## hexagonal La2O3 (space group P-3m1), Zr on La's site next to interstitial O, charge -1, atom: O with 1 Zr at 1.94 Å, 1 O at 2.42 Å and 3 La at 2.53 Å, part of the defect
PBEsol ΔSCF on r2SCAN geometries results
remark: such values missed their lab check
O 1s XPS chemical shift vs. the mean of all oxygen sites in the defect-free crystal: -0.39 eV

## a-ZrO2/a-Al2O3 stack, O atom (bonded to 3 Zr at 2.06 to 2.15 Å; 2.4 Å from the defect's centre; 1.2 Å into the amorphous ZrO2 from the interface) at an O vacancy (charge 0; 0.9 Å into the amorphous Al2O3 from the interface) in a stack
PBEsol ΔSCF on HSE06 geometries results
remark: atoms' shifts narrowly missed their lab check; one small model of the interface; includes a wider rearrangement of the stack
O 1s CLS vs. the same atom with the defect absent: 0.52 eV
O 1s core-level shift in the initial-state approximation, with respect to the same atom in the absence of the defect: 0.45 eV
final-state component of the O 1s CLS vs. the same atom in the defect-free cell: 0.07 eV

## cubic yttrium sesquioxide (space group Ia-3, No. 206), substitutional Ge impurity at the Y site neighboring a substitutional Ca impurity at the Y site, charge 0, on the Y site with 6 O at 2.25 to 2.33 Å, atom: O with 1 Ge at 1.80 Å, 2 Y at 2.48 Å and 1 Ca at 2.62 Å, 1.8 Å from the defect
r2SCAN ΔSCF results
remark: such values missed their lab check
O 1s core-electron binding energy shift (ΔCEBE) relative to the pristine lattice: 0.85 eV
initial-state contribution to the O 1s core-level shift relative to the perfect crystal: 0.82 eV
final-state contribution to the O 1s core-level shift relative to the perfect crystal: 0.03 eV

## amorphous In-Ga-O with In:Ga = 2:1, O atom (neighbours Ga at 1.86 Å (which has 4 O), In at 2.11 Å (5 O), In at 2.11 Å (6 O); 2.78 Å from the defect) at an O vacancy (charge +2; the missing O was bonded to 3 In and 1 Ga; nearest metals In at 2.4 Å, Ga at 2.5 Å, In at 2.5 Å, In at 2.6 Å and Ga at 3.3 Å)
LAK ΔSCF on r2SCAN geometries results
remark: not checked against measurements; a learned potential made the glass; includes a lasting rearrangement of the glass; without the cell's charged background, about 0.2 eV higher per unit of positive charge
core-electron binding energy shift ΔCEBE of O 1s from the O mean in the defect-free film: 0.50 eV

## amorphous Ga-Zn oxide (Ga:Zn = 5:1), O atom (of a hydroxyl; neighbours Ga at 1.92 Å (which has 5 O), Zn at 2.04 Å (5 O); H at 0.963 Å; 0.96 Å from the defect) at interstitial H (charge -1; as a hydroxyl; nearest metals Zn at 2.5 Å, Ga at 2.5 Å, Ga at 2.5 Å, Ga at 2.6 Å and Ga at 2.8 Å)
LAK ΔSCF on r2SCAN geometries results
remark: a learned potential made the glass; metals trap two of the electrons; includes a lasting rearrangement of the glass; without the cell's charged background, about 0.2 eV higher per unit of positive charge
core-electron binding energy shift ΔCEBE of O 1s from the O mean in the defect-free film: 0.96 eV

## amorphous 3:1:1 indium-gallium-zinc oxide, O atom (neighbours Ga at 1.82 Å (which has 4 O), In at 2.08 Å (6 O), In at 2.13 Å (5 O)), melt-quench model no. 6, without defects
LAK ΔSCF on r2SCAN geometries results
remark: not checked against measurements; a learned potential made the glass
core-electron binding energy shift ΔCEBE of O 1s from the O mean in the defect-free film: -0.04 eV

## amorphous In-Ga-Zn oxide (In:Ga:Zn = 3:2:1), O atom (neighbours Ga at 1.86 Å (which has 4 O), In at 2.24 Å (5 O), In at 2.26 Å (7 O), In at 2.32 Å (5 O)), defect-free, quenched sample 6
LAK ΔSCF on r2SCAN geometries results
remark: not checked against measurements; a learned potential made the glass
core-electron binding energy shift ΔCEBE of O 1s from the O mean in the defect-free film: -0.03 eV

## β-gallium sesquioxide, substitutional Hf impurity at the Ga site neighboring a substitutional Al impurity at the Ga site, charge +1, on the Ga site with 6 O at 1.94 to 2.07 Å, atom: O with 1 Ga at 1.86 Å, 1 Al at 1.92 Å and 1 Hf at 2.02 Å, 1.9 Å from the defect
HSE06 ΔSCF on r2SCAN geometries results
remark: such values missed their lab check
O 1s binding energy shift with respect to the corresponding site in the pristine bulk: 0.71 eV
O 1s XPS chemical shift vs. the mean of all oxygen sites in the defect-free crystal: 0.48 eV